Mg6S4SeTe [Cm, #8] by PET-OMat-S (machine-learned potential) -> isotropic shear modulus μ (Hill approximation) 16.94 GPa, E_VRH 45.48 GPa, polycrystalline Poisson's ratio ν (Hill average) 0.343, isotropic aggregate V_P 5.196 km/s, polycrystalline shear wave velocity 2.542 km/s, Θ_D (elastic) 289.3 K
Pb3Sn2Se2Te3 [C2/m, #12] by PET-OMat-S (machine-learned potential) -> isotropic shear modulus μ (Hill approximation) 19.31 GPa, E_VRH 50.07 GPa, polycrystalline Poisson's ratio ν (Hill average) 0.297, isotropic aggregate V_P 3.043 km/s, polycrystalline shear wave velocity 1.636 km/s, Θ_D (elastic) 170.9 K